Computed values

r²SCAN predicts that the (110) facet of monoclinic Co2Hf3Si4 in C2/m, #12 (thickness t = 3.6 Å) has a surface energy per unit area of 2.15 J m-2.